Computed values

When the (100) surface of GeSiO4 (P-421m) (8.7 Å film) is calculated with r2SCAN, the VBM depth below vacuum is 8.8 eV.

We ran RPBE on the (010) orthorhombic In2GaAsSb2 surface (Imm2) (13.5 Å thin film) and found that its CBM depth below vacuum is 4.2 eV.